Computed values

Formula & Symmetry & System & Theory & Result \\
\hline
Al1 Co1 O4 & Cmmm & - & r2SCAN & net moment 0.33 μB per atom \\
berndtite (tin disulfide) & P$\bar{3}$m1 & neutral S on the Sn site (S$_{\mathrm{Sn}}$), 27-atom cell, Sn-rich & r2SCAN+D3(BJ) & defect formation energy 4.23 eV \\